Crystal, Method, Remark, Activation energy from the adsorbed reactant [eV]
decomposition of adsorbed CHNH to adsorbed CH and adsorbed NH on the Ru(0001) surface, r²SCAN+rVV10//rev-vdW-DF2, the same calculation in rev-vdW-DF2 missed its lab check, 0.87
CHNH2* → CNH2* + H* on Mo(111), RPBE//rev-vdW-DF2, -, 0.37